Simulation summary

Compound & Symmetry & Theory & Result \\
\hline
monoclinic C$_{10}$H$_{22}$Cl$_{2}$CuN$_{2}$ & C2, no. 5 & r2SCAN+rVV10 & conduction-band effective mass along b 16 m₀; m$_{e}$* (8° from c*) 41 m₀ \\
tetragonal intermetallic FePt$_{2}$Zn & P4/mmm, no. 123 & r²SCAN & shear modulus G 83.1 GPa; modulus of elasticity in tension 220 GPa; Poisson's ratio σ 0.32; ρ 15.1 g/cm3; K 206 GPa; universal anisotropy index A^U 0.44 \\
tetragonal intermetallic V$_{5}$Mo$_{4}$Al & P4/mmm, no. 123 & r²SCAN & density of states at the Fermi level 0.54 per eV per atom \\
tetragonal Fr$_{5}$HI$_{4}$ & I4, no. 79 & r2SCAN+rVV10 & principal EFG component V$_{zz}$ at the H site -0.011 ×10²¹ V/m²; EFG asymmetry parameter η at the H site 0.00; unsigned quadrupole coupling constant (QCC) of H 0.0008 MHz; highest H NQR frequency 0.0006 MHz; principal EFG component V$_{zz}$ at the I site -1.95 ×10²¹ V/m²; EFG asymmetry parameter η at the I site 0.78 \\